According to GGA-PBEsol, a neutral platinum-on-palladium antisite in FePtPd2Ni4 in No. 47 (32-site supercell) has a density of electronic states g(E) within roughly 0.4 eV on either side of the Fermi level of 1.210 states/eV per atom, a spin polarization around the Fermi energy of -39.90 %, a cell spin magnetic moment of 25.59 μ_B and a highest spin moment of any atom of 3.010 μ_B.
According to PBEsol+DMFT, substitutional tellurium on the phosphorus site in Ni5ZnP in No. 123 (1 in every 4 substituted) has a largest paramagnetic-state d-shell local moment at long times of 0.165 μ_B and a max. instantaneous d moment of 0.980 μ_B.